cubic boron nitride, substitutional zinc impurity at the boron site, charge 0, spin 1/2, about C3v symmetry, nucleus: B with 4 N at 1.56 to 1.57 Å, 2.78 Å from the atom with the most spin, mean of 3 alike / r2SCAN on HSE06 geometries / CQ(¹¹B): -0.10 MHz / local spin population from Voronoi analysis: -0.003 electrons
amorphous In-Ga oxide (In:Ga = 1:2), Ga atom (bonded to 4 O at 1.80 to 1.94 Å) (the higher in coupling of 2 such), defect-free, quenched sample 3 / r2SCAN (remark: such values missed their lab check; a learned potential made the glass) / NQCC C_Q for Ga-71: 22.4 MHz / EFG asymmetry parameter η: 0.69
reaction ZrCp2Cl2* + Al(C2H5)3* → Al(C2H5)3Cl* + ZrCp2Cl* on Al-terminated D023-ZrAl3(110) / r2SCAN+rVV10//rev-vdW-DF2 (remark: the same calculation in rev-vdW-DF2 missed its lab check) / Ea relative to separately adsorbed reactants: 0.82 eV
Hf1 O2 (Pca21), (O_i + Zr_Hf) complex, charge +1, spin 1/2, about C1 symmetry, nucleus: O with 3 Hf at 2.06 to 2.15 Å, 2.54 Å from the atom with the most spin / HSE06 (remark: this charge is never the stable one; the electron may be partly the host's own) / principal component of A(¹⁷O) with the smallest absolute value: -2.13 MHz / ¹⁷O HFC principal value Aii (second largest in magnitude): -2.29 MHz / largest-magnitude principal value of the ¹⁷O hyperfine tensor: -21.0 MHz / A_iso^core(¹⁷O): 5.08 MHz
the reactant complex of the gas-phase abstraction HfF4 + SiCl3 → HfF3 + SiCl3F, doublet / r2SCAN-D4//ωB97X-D3(BJ) (remark: not checked against measurements; strong spin-orbit coupling is left out) / relative enthalpy ΔH at 298 K (isolated reactants taken as zero): -21.0 kJ mol⁻¹
reconstructed amorphous Al2O3 with OH, plus 7.2 HCl per nm², recoil ejection of HCl from the surface, outward-normal kick to the whole HCl, not covalently bound to the surface, Cl topmost, 1.11 nm² surface cell at 0 K / HSE06 on r2SCAN geometries (remark: not checked against measurements; a learned potential made the glass) / energy cost of removing a neutral HCl group with both fragment and surface held rigid: 0.28 eV
reaction Cu(P(CH3)3)(acac)* → Cu(CH3C(O)CHC(CH2)O)(P(CH3)3)* + H* on Al-terminated θ-CuAl2(001) precovered with 1.6 acac per nm², 1.83 nm² cell, acac: acetylacetonate / harmonic transition-state theory on RPBE//rev-vdW-DF2 (remark: the surface itself rearranges; an adsorbed state may be short-lived; it may split as it lands; may be too fast, as any rise to the separated fragments isn't counted) / log10 of the forward rate constant in s⁻¹ at 200 °C: -3.4 / log10 of the forward rate constant in s⁻¹ at 300 °C: -0.5 / log10 of the forward rate constant in s⁻¹ at 400 °C: 1.5
freestanding (001)-oriented monoclinic HfO2 (P21/c) thin film with a thickness of 6 cation layers, 2×1 cell, bare, 1 Al_Hf + 1 H_i per 53 Å² cell, dopants in the middle layers / r2SCAN+rVV10 (remark: not checked against measurements) / average change in bond vectors upon doping, cation layer 1 counted inward from the surface, mean over both sides: 0.03 Å / average change in bond vectors upon doping, cation layer 2 counted inward from the surface, mean over both sides: 0.07 Å / average change in bond vectors upon doping, cation layer 3 counted inward from the surface, mean over both sides: 0.13 Å